Simulation summary

compound	space group	functional	bulk modulus K [GPa]	measured
NiRhMo₂	I4/mmm	DFT (LDA)	298	-
AuRb₃K₂O₂Te	Pmm2	DFT (PBEsol)	23	-
Zn₄Au₃PdSr₄	Pm	PET-OMat-S (machine-learned potential)	46	-
BaAl2S2Se2	Cccm	DFT (r2SCAN)	34	-
calcium fluoride	P4₂/mnm	DFT (PBEsol)	69	CaF2 (phase not stated): bulk modulus 85.9 GPa (single crystal, 195 K, from single-crystal elastic constants)
BiLi₂CsBr₆	R-3	DFT (PBEsol)	12	-
Au₂V₃Nb	Amm2	DFT (PBEsol)	199	-
Al₁₀Ir₃NiCo₄Pt₂	Cm	MACE-MPA-0 (machine-learned potential)	200	-
HgCd₄S₄Se	Cm	PET-MAD-S 1.6+D3(BJ) (machine-learned potential)	59	-
SnCd₂SiAs₄	I-4	PET-OMat-S (machine-learned potential)	51	-
Ti₂Zr₃Mg	P4/mmm	SevenNet-l3i5 (machine-learned potential)	89	-
ZnRuSc₄	P4/mmm	DFT (PBEsol)	79	-
Co₅FeMn₆	Immm	PET-OMat-S (machine-learned potential)	153	-
HfZrTi6Mn4	I4/mmm	hybrid DFT (HSE06)	144	-
Al₉TaTi₂	C2/m	EAM (force field)	78	-
In₃Hg₂Li₃Se₆S₂	P1	SevenNet-0 (machine-learned potential)	32	-
Ag₂RhMg₃	P-3m1	MACE-MPA-0 (machine-learned potential)	73	-
TiSiC₂	P-4m2	DFT (PBEsol)	192	-
SnBe₂GeP₄	I-4	PET-OMAD-S (machine-learned potential)	80	-
FeCr₄Nb₅	P4/mmm	DFT (PBEsol)	222	-
Sc2Ni2BiSb	R3m	DFT (PBEsol)	108	-
B₄P₂AsSb	Cm	PET-MAD-S 1.6 (machine-learned potential)	143	-
PbAlLaGe	P3m1	SevenNet-0 (machine-learned potential)	48	-
Al₃Ga₃In₂N₈	R3m	DFT (PBEsol)	226	-